r2SCAN on r2SCAN+rVV10 geometries gives intact adsorbed NH3 on (0001)-oriented wurtzite-phase ZnO, surface-hydroxylated to 5.6 bridging OH groups/nm² (coverage 0.92 per nm²) (remark: the slab has an unscreened polarization field; a bond of the surface opens) a change in the vacuum energy level from the adsorbate-free to the adsorbate-covered surface of 1.01 eV.
r2SCAN on r2SCAN+rVV10 geometries predicts that the adsorbed product of the step N-BCl2* + N2H4 → N-BCl(NHNH2)* + HCl (earlier: BCl3 binds at N-H and loses Cl as HCl) on (0001) surface of β-Si₃N₄ with NH₂ and NH coverages of 6.0 and 6.0 nm⁻² (coverage 0.67 per nm²) (remark: the product may have lower forms) has a change in the vacuum energy level from the adsorbate-free to the adsorbate-covered surface of 0.63 eV.
r2SCAN on r2SCAN+rVV10 geometries predicts that intact adsorbed Ru(EtCp)2 on bare Si0.5Ge0.5(100), with buckled dimers (p(2×2)) (coverage 0.82 per nm²) (remark: one random arrangement of the alloy; partly dissociated, with a bond stretched by over 18%) has a change in the vacuum energy level from the adsorbate-free to the adsorbate-covered surface of -1.12 eV.
r2SCAN on r2SCAN+rVV10 geometries gives intact adsorbed HF on surface-hydroxylated (0001) α-Al₂O₃ (areal density of bridging OH = 15.3 nm⁻²) (coverage 0.73 per nm²) a change in the vacuum energy level from the adsorbate-free to the adsorbate-covered surface of 0.51 eV.
r2SCAN on r2SCAN+rVV10 geometries gives reacted hexafluoroacetylacetone (enol) (split into C5HF6O2 (on In) and H (on O)) on hydroxylated bixbyite In2O3(111), with 3.4 bridging OH per nm² (coverage 0.56 per nm²) (remark: other products may be lower) a change in the vacuum energy level from the adsorbate-free to the adsorbate-covered surface of 0.29 eV.
r2SCAN on r2SCAN+rVV10 geometries gives the adsorbed product of the step O-H* + WF6 → O-WF5* + HF on (101̄0) surface of AlN with one OH group bound to each outermost aluminum atom and one hydrogen atom to each outermost nitrogen atom (coverage 1.08 per nm²) (remark: the surface is metastable, as it has a lower form; the product may have lower forms) a change in the vacuum energy level from the adsorbate-free to the adsorbate-covered surface of 0.87 eV.
r2SCAN on r2SCAN+rVV10 geometries predicts that intact adsorbed SiMe3Cl on clean (101)-oriented anatase-type TiO₂ surface (coverage 0.86 per nm²) (remark: at best metastable, as a reacted form is lower) has a change in the vacuum energy level from the adsorbate-free to the adsorbate-covered surface of -0.80 eV.
r2SCAN on r2SCAN+rVV10 geometries predicts that reacted AlHMe2 (split into CH3Al (on F) and CH4 (with no bond to the surface)) on fluorinated m-HfO₂(1̄11) slab with 18.3 F atoms per nm² of surface (coverage 0.76 per nm²) (remark: the surface is metastable, as it has a lower form; other products may be lower) has a change in the vacuum energy level from the adsorbate-free to the adsorbate-covered surface of -0.95 eV.